Calculated properties

Q: What does RPBE give for the (100) face of manganese tin carbide Mn₃SnC in Pm3̄m, cubic (remark: on the Mn2C side of (100), nearest to Mn)?
A: The RPBE energy barrier for dissociative chemisorption of H₂(g) is 0.24 eV and the RPBE energy of H₂ fragments coadsorbed on neighboring sites is -0.40 eV.

Task: estimate the RPBE result for the (101) surface of L10 PdZn in P4/mmm (remark: on (101), nearest to Pd).
Answer: RPBE energy barrier for dissociative chemisorption of H₂(g) 0.51 eV, DFT-RPBE transition state energy for dissociative chemisorption of H₂ 0.51 eV and RPBE energy of H₂ fragments coadsorbed on neighboring sites -0.14 eV

Task: estimate the RPBE result for intermetallic YbAuZn(210) surface in Pnma, orthorhombic.
Answer: RPBE energy barrier for dissociative chemisorption of H₂(g) 0.65 eV, RPBE energy of H₂ fragments coadsorbed on neighboring sites 0.39 eV and DFT-RPBE transition state energy for dissociative chemisorption of H₂ 0.65 eV

Task: estimate the RPBE result for intermetallic Th₇Rh₃(101̄0) surface in P6₃mc, hexagonal.
Answer: RPBE energy barrier for dissociative chemisorption of H₂(g) 0.15 eV, DFT-RPBE transition state energy for dissociative chemisorption of H₂ 0.15 eV and RPBE energy of H₂ fragments coadsorbed on neighboring sites -1.03 eV

Q: What does RPBE give for the (001) face of magnesium copper germanide MgCuGe in P4/nmm, tetragonal?
A: The RPBE energy barrier for dissociative chemisorption of H₂(g) is 1.10 eV, the DFT-RPBE transition state energy for dissociative chemisorption of H₂ is 1.10 eV and the RPBE energy of H₂ fragments coadsorbed on neighboring sites is 0.65 eV.